{"formula": "monoclinic K3AgAu2Cl6", "sg": "C2/m", "xc": "DFT-PBEsol", "remark": "doubtful", "directional harmonic mean hole mass ⟨1/mh*⟩⁻¹ [m₀]": 2.541}
{"formula": "tetragonal MgGeAs2", "sg": "I-42d", "xc": "PET-OMat-S+D3(BJ) (machine-learned potential)", "formation energy per atom [eV per atom]": -0.21}
{"formula": "V3MoSi2", "sg": "Fmm2", "case": "on the lattice of Ta3MoSi2", "xc": "DFT-PBEsol", "remark": "doubtful", "room-temperature resistivity [uOhm cm]": 129.4}
{"formula": "rhombohedral MgSnTe2", "sg": "R-3m", "case": "under 2 GPa", "xc": "PET-OMAD-S (machine-learned potential)", "remark": "without LO-TO splitting", "maximum zone-center phonon frequency (no LO-TO splitting) [cm⁻¹]": 253}
{"formula": "H4NF", "sg": "P63mc", "case": "at 6 GPa", "xc": "TPSSh", "theoretical min. direct gap [eV]": 7.940}
{"formula": "tetragonal Mo4CuGa", "sg": "I422", "case": "lattice fixed to that of Ta4CuGa", "xc": "DFT-r2SCAN", "DOS within ~0.2 eV of EF [states/eV per atom]": 0.615, "Drude plasma energy ħω_p averaged over directions [eV]": 2.635, "in-plane Drude plasma frequency [eV]": 2.452, "c-axis Drude plasma frequency [eV]": 2.966, "direction-averaged ρλ [10⁻¹⁶ Ω m²]": 23.01, "bulk resistivity × MFP, basal plane [10⁻¹⁶ Ω m²]": 25.01}
{"formula": "trigonal GaB3As3P", "sg": "P3m1", "xc": "DFT-HSE06", "formation energy per atom [eV per atom]": -0.06}
{"formula": "cubic VRuIrGa", "sg": "F-43m", "case": "under 4.5 GPa", "xc": "PBEsol+DMFT", "long-time d-shell moment in the paramagnet (maximum over sites) [μB]": 0.806, "largest instantaneous d-electron local moment [μB]": 1.934, "quasiparticle mass enhancement": 1.690}